Calculations on a sheet of BiSb3S3Te3 in Cm (2 layers) with HSE06@PBE (remark: doubtful: the step to a band edge, which was taken from another method's bands, may not hold here) yield a computed band gap of 0.55 eV.

With LDA, we obtain for a (100) film of Y2Ni2Ge (about 8 Å thick (on the ordered crystal's own axes), with Co for the outermost Ni) a computed band gap of 0.00 eV.

With PBE, we obtain for the (010) surface plane of Ge₂Sb₂Te₅ in #8 (6.1 Å thick layer) a computed band gap of 0.75 eV. In the lab, bulk Ge2Sb2Te5 (amorphous) shows an optical gap of 0.7 eV (optical absorption).

Calculations on a (110) film of PbS (about 8 Å thick) with GLLB-SC yield a computed band gap of 2.78 eV.

With r2SCAN, we obtain for the (010) surface of ZnSiPAs in Cc (7.7 Å film) a computed band gap of 0.94 eV.

With r2SCAN, we obtain for Cu₂ThSi₂ in #129 a computed band gap of 0.00 eV.

With PBE0@PBE, we obtain for Sr₂NF in #166 a computed band gap of 3.22 eV.

Calculations on the (111) surface plane of β-Co (8.0 Å thick layer) with PBEsol yield a computed band gap of 0.00 eV. In the lab, bulk Co (A1, Fm-3m) shows a band gap of 0 eV (metallic, no gap).

With PBEsol, we obtain for the (11-20) surface of Al3NPAs in P3m1 (7.3 Å film) a computed band gap of 1.25 eV.

With PBE0, we obtain for TiGe₂O₆ in #5 a computed band gap of 6.74 eV.

Calculations on Bi₂S₂Se in #10 with HSE06@PBE yield a computed band gap of 0.75 eV.

Calculations on AuIn2AgSn in Amm2 with PBE yield a computed band gap of 0.00 eV.